Relaxed structures from a DFT study of Al(N(CH3)2)3Cl adsorbed on Al-terminated D023-ZrAl3(110)

They can include metastable forms and reference structures, such as a clean host or a free molecule. Learned potentials proposed many of the starting structures, and made any amorphous part.

A slab (Al111C6ClH18N3Zr30), relaxed in rev-vdW-DF2 with the first 80 atoms held:
169
Lattice="16.5987 0 0 -7.5872 14.7631 0 0 0 27.5" pbc="T T F"
Al 8.299 0 6
Al 15.389 0.738 6
Al 5.881 1.476 6
Al 12.971 2.215 6
Al 3.462 2.953 6
Al 10.552 3.691 6
Al 1.044 4.429 6
Al 8.134 5.167 6
Al -1.375 5.905 6
Al 5.715 6.643 6
Al -3.794 7.382 6
Al 3.296 8.12 6
Al 10.386 8.858 6
Al 0.878 9.596 6
Al 7.968 10.334 6
Al -1.541 11.072 6
Al 5.549 11.81 6
Al -3.959 12.549 6
Al 3.131 13.287 6
Al -6.378 14.025 6
Al 3.546 0.37 7.417
Zr 10.692 1.2 7.417
Zr 1.07 1.753 7.417
Al 8.216 2.583 7.417
Al -1.292 3.323 7.417
Zr 5.854 4.153 7.417
Zr 12.831 4.705 7.417
Al 3.379 5.535 7.417
Al 10.47 6.275 7.417
Zr 1.017 7.105 7.417
Zr 7.994 7.658 7.417
Al -1.458 8.488 7.417
Al 5.633 9.228 7.417
Zr -3.82 10.058 7.417
Zr 3.157 10.611 7.417
Al 10.303 11.441 7.417
Al 0.796 12.181 7.417
Zr 7.942 13.011 7.417
Zr -1.68 13.563 7.417
Al 5.466 14.393 7.417
Al 8.299 0 8.834
Al 15.389 0.738 8.834
Al 5.881 1.476 8.834
Al 12.971 2.215 8.834
Al 3.462 2.953 8.834
Al 10.552 3.691 8.834
Al 1.044 4.429 8.834
Al 8.134 5.167 8.834
Al -1.375 5.905 8.834
Al 5.715 6.643 8.834
Al -3.794 7.382 8.834
Al 3.296 8.12 8.834
Al 10.386 8.858 8.834
Al 0.878 9.596 8.834
Al 7.968 10.334 8.834
Al -1.541 11.072 8.834
Al 5.549 11.81 8.834
Al -3.959 12.549 8.834
Al 3.131 13.287 8.834
Al -6.378 14.025 8.834
Zr 3.488 0.276 10.25
Al 10.634 1.106 10.25
Al 1.127 1.846 10.25
Zr 8.273 2.676 10.25
Zr -1.349 3.229 10.25
Al 5.797 4.059 10.25
Al 12.889 4.799 10.25
Zr 3.436 5.629 10.25
Zr 10.413 6.182 10.25
Al 0.96 7.012 10.25
Al 8.051 7.752 10.25
Zr -1.401 8.582 10.25
Zr 5.576 9.134 10.25
Al -3.877 9.964 10.25
Al 3.214 10.704 10.25
Zr 10.36 11.534 10.25
Zr 0.738 12.087 10.25
Al 7.885 12.917 10.25
Al -1.623 13.657 10.25
Zr 5.523 14.487 10.25
Al 5.549 11.809 11.523
Al 5.879 1.473 11.569
Al 3.455 2.95 11.581
Al 1.041 4.428 11.578
Al -1.386 5.907 11.583
Al 12.803 7.381 11.587
Al 10.391 8.855 11.581
Al 7.972 10.327 11.575
Al 3.138 13.285 11.623
Al 8.298 0.005 11.651
Al 15.378 0.742 11.714
Al 12.996 2.198 11.738
Al 10.553 3.691 11.675
Al 8.146 5.159 11.709
Al 5.696 6.655 11.715
Al 3.309 8.108 11.717
Al 0.864 9.614 11.721
Al -1.514 11.076 11.731
Al -3.964 12.562 11.724
Al -6.353 14.017 11.719
Zr 10.681 1.187 13.002
Zr 5.827 4.152 13.036
Zr 1.001 7.098 13.05
Zr 8.004 7.667 13.041
Zr 3.179 10.618 13.038
Zr 7.955 12.984 13.03
Zr 1.054 1.763 13.062
Zr 12.818 4.684 13.086
Zr -3.813 10.049 13.052
Zr -1.662 13.597 13.074
Al 8.23 2.639 13.299
Al 3.489 0.298 13.404
Al 3.411 5.618 13.409
Al 10.425 6.213 13.383
Al -1.403 8.576 13.424
Al 5.586 9.119 13.404
Al 10.369 11.517 13.404
Al 5.509 14.457 13.36
Al 0.829 12.23 13.464
Al -1.429 3.164 13.614
Al 5.599 11.753 14.114
Al 5.856 1.495 14.2
Al 3.445 2.962 14.23
Al 1.014 4.423 14.22
Al -1.386 5.888 14.229
Al -3.785 7.371 14.235
Al 10.396 8.856 14.23
Al 7.99 10.324 14.22
Al 10.484 3.702 14.418
Al 3.244 13.288 14.41
Al 8.384 0.157 14.507
Al 15.38 0.668 14.545
Al 8.127 5.159 14.514
Al 0.881 9.636 14.541
Al 5.703 6.64 14.553
Al 3.299 8.122 14.553
Al -1.493 11.095 14.559
Al -3.952 12.56 14.557
Al -6.361 14.01 14.555
Al 12.733 2.046 14.839
H 8.777 2.659 16.287
N 3.49 13.289 16.441
H 5.595 13.648 16.351
N 8.649 0.534 16.517
H 1.641 12.22 16.601
H 7.164 2.059 16.717
H 5.134 11.956 16.665
N 12.099 1.694 16.796
H 3.091 11.242 16.817
Al 10.588 0.334 16.934
C 8.244 1.914 16.897
H 10.687 3.321 16.864
C 4.877 13.011 16.884
C 2.643 12.223 17.046
H 0.231 13.36 16.956
H -0.89 14.715 17.111
H 13.844 0.506 17.199
H 12.349 3.758 17.312
C 0.151 14.398 17.295
C 11.588 2.965 17.392
C 13.294 1.348 17.631
H 13.977 2.215 17.651
H 8.442 2.097 17.968
H 4.982 13.158 17.973
H 2.567 12.347 18.139
H 0.362 14.454 18.373
H 11.325 2.817 18.452
H 13.001 1.104 18.663
Cl 10.488 0.253 19.128

A slab (Al111C6ClH18N3Zr30), relaxed in rev-vdW-DF2 with the first 80 atoms held:
169
Lattice="16.5987 0 0 -7.5872 14.7631 0 0 0 27.5" pbc="T T F"
Al 8.299 0 6
Al 15.389 0.738 6
Al 5.881 1.476 6
Al 12.971 2.215 6
Al 3.462 2.953 6
Al 10.552 3.691 6
Al 1.044 4.429 6
Al 8.134 5.167 6
Al -1.375 5.905 6
Al 5.715 6.643 6
Al -3.794 7.382 6
Al 3.296 8.12 6
Al 10.386 8.858 6
Al 0.878 9.596 6
Al 7.968 10.334 6
Al -1.541 11.072 6
Al 5.549 11.81 6
Al -3.959 12.549 6
Al 3.131 13.287 6
Al -6.378 14.025 6
Al 3.546 0.37 7.417
Zr 10.692 1.2 7.417
Zr 1.07 1.753 7.417
Al 8.216 2.583 7.417
Al -1.292 3.323 7.417
Zr 5.854 4.153 7.417
Zr 12.831 4.705 7.417
Al 3.379 5.535 7.417
Al 10.47 6.275 7.417
Zr 1.017 7.105 7.417
Zr 7.994 7.658 7.417
Al -1.458 8.488 7.417
Al 5.633 9.228 7.417
Zr -3.82 10.058 7.417
Zr 3.157 10.611 7.417
Al 10.303 11.441 7.417
Al 0.796 12.181 7.417
Zr 7.942 13.011 7.417
Zr -1.68 13.563 7.417
Al 5.466 14.393 7.417
Al 8.299 0 8.834
Al 15.389 0.738 8.834
Al 5.881 1.476 8.834
Al 12.971 2.215 8.834
Al 3.462 2.953 8.834
Al 10.552 3.691 8.834
Al 1.044 4.429 8.834
Al 8.134 5.167 8.834
Al -1.375 5.905 8.834
Al 5.715 6.643 8.834
Al -3.794 7.382 8.834
Al 3.296 8.12 8.834
Al 10.386 8.858 8.834
Al 0.878 9.596 8.834
Al 7.968 10.334 8.834
Al -1.541 11.072 8.834
Al 5.549 11.81 8.834
Al -3.959 12.549 8.834
Al 3.131 13.287 8.834
Al -6.378 14.025 8.834
Zr 3.488 0.276 10.25
Al 10.634 1.106 10.25
Al 1.127 1.846 10.25
Zr 8.273 2.676 10.25
Zr -1.349 3.229 10.25
Al 5.797 4.059 10.25
Al 12.889 4.799 10.25
Zr 3.436 5.629 10.25
Zr 10.413 6.182 10.25
Al 0.96 7.012 10.25
Al 8.051 7.752 10.25
Zr -1.401 8.582 10.25
Zr 5.576 9.134 10.25
Al -3.877 9.964 10.25
Al 3.214 10.704 10.25
Zr 10.36 11.534 10.25
Zr 0.738 12.087 10.25
Al 7.885 12.917 10.25
Al -1.623 13.657 10.25
Zr 5.523 14.487 10.25
Al 8.3 -0.001 11.583
Al 5.883 1.476 11.582
Al 3.462 2.95 11.577
Al 1.041 4.428 11.577
Al -1.376 5.907 11.582
Al -3.794 7.381 11.583
Al 10.387 8.855 11.582
Al 7.973 10.334 11.58
Al 5.547 11.814 11.578
Al 3.128 13.287 11.582
Al 15.376 0.749 11.723
Al 12.992 2.203 11.723
Al 10.541 3.698 11.72
Al 8.147 5.16 11.699
Al 5.701 6.652 11.716
Al 3.31 8.111 11.716
Al 0.865 9.604 11.699
Al -1.529 11.066 11.72
Al -3.979 12.561 11.723
Al -6.362 14.017 11.723
Zr 10.692 1.181 13.048
Zr 5.858 4.148 13.04
Zr 12.849 4.715 13.049
Zr 1.013 7.107 13.042
Zr -3.837 10.049 13.048
Zr -1.679 13.583 13.049
Zr 1.081 1.772 13.055
Zr 7.996 7.652 13.055
Zr 3.151 10.611 13.052
Zr 7.933 12.997 13.052
Al 3.5 0.304 13.416
Al 8.269 2.648 13.383
Al -1.329 3.252 13.417
Al 10.441 6.203 13.378
Al -1.424 8.565 13.384
Al 10.343 11.516 13.415
Al 0.745 12.121 13.379
Al 5.515 14.464 13.415
Al 3.479 5.701 13.522
Al 5.516 9.037 13.548
Al 8.3 0.002 14.234
Al 5.882 1.495 14.229
Al 3.47 2.987 14.222
Al 1.071 4.453 14.224
Al -1.358 5.915 14.23
Al -3.792 7.383 14.234
Al 10.373 8.853 14.229
Al 7.942 10.318 14.217
Al 5.547 11.781 14.214
Al 3.133 13.272 14.228
Al 10.557 3.689 14.537
Al 8.196 5.134 14.473
Al 0.822 9.634 14.474
Al -1.544 11.076 14.537
Al 15.382 0.749 14.555
Al 12.987 2.207 14.554
Al -3.973 12.559 14.554
Al -6.365 14.022 14.555
Al 5.787 6.558 14.766
Al 3.191 8.152 14.764
N 5.854 6.525 16.796
H 7.83 7.338 16.812
N 3.187 8.247 16.793
H 3.163 10.384 16.767
H 5.721 4.389 16.883
H 4.785 9.674 16.865
H 7.383 5.037 16.985
H 1.28 7.289 16.965
H 6.544 8.55 16.96
H 1.224 9.077 17.013
Cl 2.953 4.986 17.177
C 3.749 9.562 17.215
C 6.333 5.202 17.293
C 6.843 7.538 17.265
C 1.797 8.184 17.332
Al 4.116 6.762 17.644
H 3.714 9.663 18.311
H 6.294 5.176 18.397
H 6.945 7.496 18.361
H 1.818 8.174 18.437
N 4.254 6.97 19.437
H 5.417 8.749 19.448
H 3.123 5.237 19.881
C 4.944 8.036 20.139
C 3.652 6.051 20.392
H 5.744 7.641 20.801
H 4.255 8.615 20.79
H 4.418 5.596 21.055
H 2.926 6.568 21.052

A slab (Al111C6ClH18N3Zr30), relaxed in rev-vdW-DF2 with the first 80 atoms held:
169
Lattice="16.5987 0 0 -7.5872 14.7631 0 0 0 27.5" pbc="T T F"
Al 8.299 0 6
Al 15.389 0.738 6
Al 5.881 1.476 6
Al 12.971 2.215 6
Al 3.462 2.953 6
Al 10.552 3.691 6
Al 1.044 4.429 6
Al 8.134 5.167 6
Al -1.375 5.905 6
Al 5.715 6.643 6
Al -3.794 7.382 6
Al 3.296 8.12 6
Al 10.386 8.858 6
Al 0.878 9.596 6
Al 7.968 10.334 6
Al -1.541 11.072 6
Al 5.549 11.81 6
Al -3.959 12.549 6
Al 3.131 13.287 6
Al -6.378 14.025 6
Al 3.546 0.37 7.417
Zr 10.692 1.2 7.417
Zr 1.07 1.753 7.417
Al 8.216 2.583 7.417
Al -1.292 3.323 7.417
Zr 5.854 4.153 7.417
Zr 12.831 4.705 7.417
Al 3.379 5.535 7.417
Al 10.47 6.275 7.417
Zr 1.017 7.105 7.417
Zr 7.994 7.658 7.417
Al -1.458 8.488 7.417
Al 5.633 9.228 7.417
Zr -3.82 10.058 7.417
Zr 3.157 10.611 7.417
Al 10.303 11.441 7.417
Al 0.796 12.181 7.417
Zr 7.942 13.011 7.417
Zr -1.68 13.563 7.417
Al 5.466 14.393 7.417
Al 8.299 0 8.834
Al 15.389 0.738 8.834
Al 5.881 1.476 8.834
Al 12.971 2.215 8.834
Al 3.462 2.953 8.834
Al 10.552 3.691 8.834
Al 1.044 4.429 8.834
Al 8.134 5.167 8.834
Al -1.375 5.905 8.834
Al 5.715 6.643 8.834
Al -3.794 7.382 8.834
Al 3.296 8.12 8.834
Al 10.386 8.858 8.834
Al 0.878 9.596 8.834
Al 7.968 10.334 8.834
Al -1.541 11.072 8.834
Al 5.549 11.81 8.834
Al -3.959 12.549 8.834
Al 3.131 13.287 8.834
Al -6.378 14.025 8.834
Zr 3.488 0.276 10.25
Al 10.634 1.106 10.25
Al 1.127 1.846 10.25
Zr 8.273 2.676 10.25
Zr -1.349 3.229 10.25
Al 5.797 4.059 10.25
Al 12.889 4.799 10.25
Zr 3.436 5.629 10.25
Zr 10.413 6.182 10.25
Al 0.96 7.012 10.25
Al 8.051 7.752 10.25
Zr -1.401 8.582 10.25
Zr 5.576 9.134 10.25
Al -3.877 9.964 10.25
Al 3.214 10.704 10.25
Zr 10.36 11.534 10.25
Zr 0.738 12.087 10.25
Al 7.885 12.917 10.25
Al -1.623 13.657 10.25
Zr 5.523 14.487 10.25
Al -1.379 5.909 11.522
Al 5.88 1.469 11.579
Al 3.452 2.946 11.576
Al 12.799 7.381 11.575
Al 10.383 8.859 11.574
Al 7.966 10.341 11.58
Al 5.544 11.808 11.591
Al 3.133 13.277 11.588
Al 0.713 14.762 11.58
Al 15.38 0.759 11.734
Al 12.994 2.201 11.729
Al 10.542 3.693 11.719
Al 1.042 4.433 11.672
Al 8.168 5.149 11.717
Al 5.732 6.634 11.656
Al 3.314 8.112 11.704
Al 0.858 9.615 11.724
Al -1.542 11.075 11.702
Al -3.984 12.569 11.72
Al -6.366 14.028 11.726
Zr 5.865 4.113 13.021
Zr 12.839 4.716 13.047
Zr 1.011 7.12 13.002
Zr 8.021 7.675 13.031
Zr -3.855 10.053 13.032
Zr 10.69 1.178 13.053
Zr 1.082 1.789 13.082
Zr 3.133 10.573 13.107
Zr 7.928 13.007 13.056
Zr -1.675 13.575 13.054
Al 3.428 5.607 13.33
Al -1.419 8.601 13.32
Al 3.5 0.304 13.408
Al 8.273 2.642 13.401
Al 10.427 6.195 13.402
Al 5.564 9.115 13.446
Al 10.337 11.527 13.407
Al 5.512 14.471 13.425
Al -1.29 3.303 13.464
Al 0.713 12.014 13.561
Al -1.387 5.967 14.103
Al 5.889 1.475 14.232
Al 3.461 2.974 14.21
Al 12.794 7.393 14.214
Al 10.382 8.862 14.226
Al 7.954 10.335 14.225
Al 5.532 11.793 14.237
Al 3.116 13.257 14.234
Al 0.716 14.737 14.224
Al 5.796 6.584 14.388
Al 1.086 4.649 14.545
Al 8.156 5.143 14.544
Al -1.616 11.074 14.507
Al 15.378 0.769 14.567
Al 12.991 2.218 14.559
Al 10.547 3.69 14.55
Al 3.303 8.028 14.625
Al -3.987 12.563 14.551
Al -6.371 14.036 14.558
Al 0.785 9.413 14.754
H -1.328 7.712 16.239
H 4.071 5.63 16.437
N 1.046 5.194 16.56
H -1.059 5.656 16.589
N 3.391 7.647 16.618
N 0.452 8.809 16.684
H -0.667 3.946 16.879
H 2.904 4.177 16.926
H 5.327 6.806 16.908
Al 1.532 7.151 16.932
H -1.609 9.351 16.851
H 3.455 9.766 16.886
C 4.262 6.526 17.042
C -0.967 8.459 16.96
C -0.34 4.981 17.08
H 1.448 3.213 17.228
H 4.982 8.929 17.183
C 1.886 4.221 17.329
C 3.89 8.86 17.325
H 1.743 10.378 17.383
H 0.008 10.728 17.469
C 0.767 9.939 17.611
H -1.079 8.072 17.988
H 4.115 6.291 18.111
H -0.38 5.166 18.165
H 1.927 4.488 18.397
H 3.668 8.815 18.404
H 0.75 9.61 18.661
Cl 1.458 7.027 19.129

A slab (Al111C6ClH18N3Zr30), relaxed in rev-vdW-DF2 with the first 80 atoms held:
169
Lattice="16.5987 0 0 -7.5872 14.7631 0 0 0 27.5" pbc="T T F"
Al 8.299 0 6
Al 15.389 0.738 6
Al 5.881 1.476 6
Al 12.971 2.215 6
Al 3.462 2.953 6
Al 10.552 3.691 6
Al 1.044 4.429 6
Al 8.134 5.167 6
Al -1.375 5.905 6
Al 5.715 6.643 6
Al -3.794 7.382 6
Al 3.296 8.12 6
Al 10.386 8.858 6
Al 0.878 9.596 6
Al 7.968 10.334 6
Al -1.541 11.072 6
Al 5.549 11.81 6
Al -3.959 12.549 6
Al 3.131 13.287 6
Al -6.378 14.025 6
Al 3.546 0.37 7.417
Zr 10.692 1.2 7.417
Zr 1.07 1.753 7.417
Al 8.216 2.583 7.417
Al -1.292 3.323 7.417
Zr 5.854 4.153 7.417
Zr 12.831 4.705 7.417
Al 3.379 5.535 7.417
Al 10.47 6.275 7.417
Zr 1.017 7.105 7.417
Zr 7.994 7.658 7.417
Al -1.458 8.488 7.417
Al 5.633 9.228 7.417
Zr -3.82 10.058 7.417
Zr 3.157 10.611 7.417
Al 10.303 11.441 7.417
Al 0.796 12.181 7.417
Zr 7.942 13.011 7.417
Zr -1.68 13.563 7.417
Al 5.466 14.393 7.417
Al 8.299 0 8.834
Al 15.389 0.738 8.834
Al 5.881 1.476 8.834
Al 12.971 2.215 8.834
Al 3.462 2.953 8.834
Al 10.552 3.691 8.834
Al 1.044 4.429 8.834
Al 8.134 5.167 8.834
Al -1.375 5.905 8.834
Al 5.715 6.643 8.834
Al -3.794 7.382 8.834
Al 3.296 8.12 8.834
Al 10.386 8.858 8.834
Al 0.878 9.596 8.834
Al 7.968 10.334 8.834
Al -1.541 11.072 8.834
Al 5.549 11.81 8.834
Al -3.959 12.549 8.834
Al 3.131 13.287 8.834
Al -6.378 14.025 8.834
Zr 3.488 0.276 10.25
Al 10.634 1.106 10.25
Al 1.127 1.846 10.25
Zr 8.273 2.676 10.25
Zr -1.349 3.229 10.25
Al 5.797 4.059 10.25
Al 12.889 4.799 10.25
Zr 3.436 5.629 10.25
Zr 10.413 6.182 10.25
Al 0.96 7.012 10.25
Al 8.051 7.752 10.25
Zr -1.401 8.582 10.25
Zr 5.576 9.134 10.25
Al -3.877 9.964 10.25
Al 3.214 10.704 10.25
Zr 10.36 11.534 10.25
Zr 0.738 12.087 10.25
Al 7.885 12.917 10.25
Al -1.623 13.657 10.25
Zr 5.523 14.487 10.25
Al 8.301 0.002 11.577
Al 5.879 1.472 11.58
Al 3.462 2.953 11.577
Al 1.046 4.433 11.581
Al -1.374 5.901 11.583
Al 12.804 7.38 11.568
Al 10.388 8.863 11.58
Al 7.967 10.335 11.578
Al 5.546 11.807 11.581
Al 3.131 13.291 11.585
Al 15.395 0.734 11.683
Al 12.988 2.207 11.723
Al 10.534 3.703 11.724
Al 8.129 5.169 11.69
Al 5.689 6.66 11.72
Al 3.308 8.113 11.721
Al 0.861 9.607 11.724
Al -1.522 11.061 11.723
Al -3.971 12.556 11.72
Al -6.351 14.008 11.719
Zr 1.094 1.766 13.034
Zr 5.83 4.139 13.039
Zr 7.995 7.684 13.04
Zr 7.939 12.985 13.039
Zr 10.702 1.215 13.063
Zr 12.82 4.694 13.062
Zr 1.007 7.094 13.053
Zr -3.824 10.044 13.05
Zr 3.162 10.625 13.053
Zr -1.67 13.572 13.052
Al 3.508 0.294 13.403
Al 8.289 2.695 13.426
Al -1.366 3.209 13.418
Al 3.416 5.61 13.406
Al -1.41 8.562 13.424
Al 5.583 9.161 13.405
Al 10.353 11.51 13.403
Al 0.75 12.104 13.416
Al 10.4 6.153 13.46
Al 5.537 14.528 13.46
Al 8.311 0.012 14.211
Al 5.894 1.479 14.225
Al 3.461 2.951 14.23
Al 1.029 4.423 14.227
Al -1.392 5.881 14.223
Al 12.806 7.366 14.207
Al 10.39 8.844 14.221
Al 7.968 10.335 14.231
Al 5.546 11.83 14.225
Al 3.142 13.31 14.225
Al 15.463 0.699 14.453
Al 8.063 5.205 14.466
Al 5.69 6.66 14.55
Al -6.352 14.011 14.548
Al 3.305 8.114 14.553
Al 0.866 9.604 14.559
Al -1.528 11.064 14.558
Al -3.968 12.553 14.552
Al 12.977 2.262 14.744
Al 10.522 3.693 14.751
H 11.512 6.268 16.4
H 10.112 1.426 16.58
H -3.481 7.008 16.605
H 8.57 2.3 16.656
H 13.632 0.112 16.783
H 15.278 1.791 16.783
N 13.173 2.198 16.765
H -1.752 3.526 16.814
N 10.295 3.55 16.784
H 11.898 0.483 16.921
C 9.594 2.261 17.068
H 8.42 4.533 17.056
C 12.303 6.445 17.143
C 12.899 0.807 17.233
C 14.561 2.533 17.188
H 9.836 5.615 17.179
C 9.464 4.612 17.417
Al 12.05 3.563 17.625
N 12.789 5.224 17.711
H 11.918 7.155 17.907
H 9.54 2.08 18.153
H -1.837 5.901 18.156
H 12.97 0.745 18.329
H 14.649 2.508 18.288
H 9.447 4.487 18.514
C -2.74 5.498 18.663
H 14.15 4.595 19.214
H -3.056 6.249 19.414
Cl 11.78 2.82 19.648
